First-principles data

At the r2SCAN+rVV10 level, Mg5Al2Te8 (space group I-4m2) shows an incompressibility of 34 GPa.
According to r²SCAN, GeIrO4 (space group Cmmm) has an incompressibility of 267 GPa.
At the r2SCAN+U level, Ba15BiCu8W8O48 (space group Pm) shows an incompressibility of 121 GPa.
According to r2SCAN+rVV10, Hg2Zn2TeSe3 (space group C2) has an incompressibility of 56 GPa.
According to r²SCAN, GeSiHCl (space group P3m1) has an incompressibility of 18 GPa.
According to r²SCAN, V3RuPd4 (space group Pmmm) has an incompressibility of 191 GPa.
At the r²SCAN level, Zr7N8 (space group Fmm2) shows an incompressibility of 225 GPa.
According to r²SCAN, WSiO5 (space group P4/n) has an incompressibility of 51 GPa.
According to r²SCAN, HfW2B3 (space group Pnma) has an incompressibility of 303 GPa.
According to r²SCAN, Ge39TcTe8Se32 (space group P1) has an incompressibility of 20 GPa.
According to r²SCAN, CdGa4O7 (space group C2/c) has an incompressibility of 126 GPa.
According to r²SCAN, FeNiSn (space group F-43m) has an incompressibility of 125 GPa.
According to r²SCAN, BaCaZr2O6 (space group Pmn2_1) has an incompressibility of 153 GPa.
According to r²SCAN, NdCu2O4 (space group C2/c) has an incompressibility of 167 GPa.
According to r²SCAN, TcSi22O44(PO4) (space group C2) has an incompressibility of 40 GPa.
At the GGA-PBEsol level, Mg5Rh6As6 (space group Im-3m) shows an incompressibility of 121 GPa.